Simulation summary

Calculations on the reaction N-H* + As(NMe2)3 → N-As(NMe2)2* + HNMe2 (first ligand exchange) on β-Si3N4(0001) with NH2 at 6.0 × 10¹⁴ cm⁻² and NH at 6.0 × 10¹⁴ cm⁻² (1.50 nm² cell) with r2SCAN+rVV10 (remark: so low a frequency is only rough) yield a lower bound on the magnitude of the unstable-mode frequency at the transition state of 185 1/cm.

With r2SCAN+rVV10, we obtain for the reaction Ta-O-H* + SiH3(NiPr2) → Ta-O-SiH3* + HNiPr2 (next cycle's ligand exchange; following O-H* + TaCl5 → O-TaCl4* + HCl and then O-TaCl4* + H2O → O-TaCl3(OH)* + HCl and then O-TaCl3(OH)* + H2O → O-TaCl2(OH)2* + HCl and then O-TaCl2(OH)2* + H2O → O-TaCl(OH)3* + HCl and then O-TaCl(OH)3* + H2O → O-Ta(OH)4* + HCl; the grafted Ta is bonded to one O and one OH of the surface) on α-cristobalite SiO2(101) with a single-silanol density of 4.9 nm⁻² (1.63 nm² cell) (remark: the saddle covers only a later part of the step; so low a frequency is only rough) a lower bound on the magnitude of the unstable-mode frequency at the transition state of 68 1/cm.